At the DFT-r2SCAN level, TiGeO$_4$ [I4$_1$md, tetragonal] shows a low-frequency dielectric constant of 135.

At the r²SCANh level, CaCdSi2P4 [I-4] shows a low-frequency dielectric constant of 14.

According to DFT-r2SCAN, ScAlO$_3$ [R3c, rhombohedral] has a low-frequency dielectric constant of 15.

According to DFT-HSE06, GdScO3 [Pnma] has a low-frequency dielectric constant of 25. Measurements on it find a static permittivity of 21 (orthorhombic perovskite, single crystal, 298 K).

At the r²SCAN+rVV10 level, stannite Cu$_2$BeSnS$_4$ shows a low-frequency dielectric constant of 11.

According to r²SCAN+U, with HSE06's ε∞, BaNi$_2$(AsO$_4$)$_2$ [R-3, rhombohedral] has a low-frequency dielectric constant of 10.

At the DFT-r2SCAN level, Al2SbP [I-42d] shows a low-frequency dielectric constant of 11.

According to HSEsol, Mg3HgTe4 [P-43m] has a low-frequency dielectric constant of 9.

At the r²SCAN+rVV10 level, ordered MgTe$_{0.5}$Se$_{0.5}$ [R3m, rhombohedral] shows a low-frequency dielectric constant of 7.

According to r²SCANh, LiInSe$_2$ [Pna2$_1$, orthorhombic] has a low-frequency dielectric constant of 8. As measured, it has a static permittivity of 8.5 (orthorhombic).

According to HSE06+D3, ZrS2 [P-3m1] has a low-frequency dielectric constant of 28. In experiments on ZrS2 (P-3m1), the static permittivity is 34.5 (CdI2 type, in the basal plane, 298 K, from oscillator fit to reflectance, infrared reflectance).

According to DFT-HSE06, wolframite-type ScTaO$_4$ [P2/c, monoclinic] has a low-frequency dielectric constant of 21.

According to r²SCAN+D4, ordered Bi$_2$Te$_{2.5}$S$_{0.5}$ [Cm, monoclinic] has a low-frequency dielectric constant of 85.

According to r²SCAN+U, with HSE06's ε∞, Fe-langasite Ba$_3$Fe$_3$SbSi$_2$O$_{14}$ has a low-frequency dielectric constant of 12.

According to r²SCAN, with HSE06's ε∞, Gd$_2$MgO$_4$ [Pnma, orthorhombic] has a low-frequency dielectric constant of 17.

At the HSEsol level, Cu$_2$Ga$_2$Te$_3$Se [C2, monoclinic] shows a low-frequency dielectric constant of 11.

At the r²SCAN+rVV10 level, SrZrSi2O7 [P21/c] shows a low-frequency dielectric constant of 10.

At the PBE0 level, Li2PbF6 [P-31m] shows a low-frequency dielectric constant of 8.

According to r²SCANh, Mg$_2$Sn$_2$AsP$_3$ [C2, monoclinic] has a low-frequency dielectric constant of 10.

At the r²SCAN+rVV10 level, Ag$_2$HgI$_4$ [P-42m, tetragonal] shows a low-frequency dielectric constant of 9.

At the DFT-r2SCAN level, Ba$_3$Lu$_4$O$_9$ [R3, rhombohedral] shows a low-frequency dielectric constant of 28.

According to HSEsol, Ba$_3$Ga$_2$As$_4$ [Pnma, orthorhombic] has a low-frequency dielectric constant of 20.

According to DFT-HSE06, LiAlMo$_2$O$_8$ [P-1, triclinic] has a low-frequency dielectric constant of 9.

According to HSEsol, Zn$_3$TeSe$_2$ [Cc, monoclinic] has a low-frequency dielectric constant of 9.

According to r²SCAN+rVV10, Mg5Te4S [I-4m2] has a low-frequency dielectric constant of 7.

At the DFT-r2SCAN level, Nd$_2$MgO$_4$ [Pnma, orthorhombic] shows a low-frequency dielectric constant of 20.

According to DFT-r2SCAN, Sr$_3$TaAs$_3$O [Pnma, orthorhombic] has a low-frequency dielectric constant of 12.

According to r²SCAN+U, with HSE06's ε∞, GdCuO3 [R-3c] has a low-frequency dielectric constant of 38.

At the DFT-HSE06 level, Ba$_3$La$_4$O$_9$ [R3, rhombohedral] shows a low-frequency dielectric constant of 30.

According to r²SCANh, BaTa$_2$O$_6$ [P-31m, trigonal] has a low-frequency dielectric constant of 15. As measured, BaTa2O6 (phase not stated) has a static permittivity of 22 (film, sputtered).

According to r²SCANh, Ca2InTaO6 [P21/c] has a low-frequency dielectric constant of 23. In experiments on it, the static permittivity is 24 (ceramic, at microwave frequency).

At the DFT-r2SCAN level, CdAlSbTe [Pca2$_1$, orthorhombic] shows a low-frequency dielectric constant of 11.